Simulation summary

C4H10O [P1] by HSE06+D3(BJ) (remark: doubtful: the cell isn't fully relaxed) => average electron effective mass 2.17 m_e
ordered GeMgS0.5Te1.5 [P4/mmm] by DFT (PBEsol) => enthalpy of formation -0.5 eV per atom